Calculated properties

Calculations on LaPtNiSi2 (space group I4mm) with PET-OMat-S (machine-learned potential) yield a mean atomic volume of 17.6 Å3/atom. Calculations on MgSnAs2 (magnesium tin arsenide) (space group R3m) with SevenNet-l3i5 (machine-learned potential) yield a mean atomic volume of 28.5 Å3/atom.